Computed values

compound	symmetry	case	theory	result
CaLaIrAu	Amm2	-	HLE17	mean density of states in a window of roughly ±0.2 eV centred on E<sub>F</sub> 0.574 states/eV per atom; Fermi-surface average of v<sub>F</sub> 3.801 10⁵ m/s
AgSnBi2Te4	P2/m	at 2 GPa	r2SCAN-L	mean density of states in a window of roughly ±0.2 eV centred on E<sub>F</sub> 0.617 states/eV per atom
BaSb	Fm-3m	-	PBEsol+D3(BJ)	mean density of states in a window of roughly ±0.2 eV centred on E<sub>F</sub> 1.555 states/eV per atom; Fermi-surface average of v<sub>F</sub> 3.718 10⁵ m/s
Ti<sub>2</sub>Al<sub>2</sub>WRu<sub>3</sub>	P4mm	-	r2SCAN+SOC	mean density of states in a window of roughly ±0.2 eV centred on E<sub>F</sub> 0.590 states/eV per atom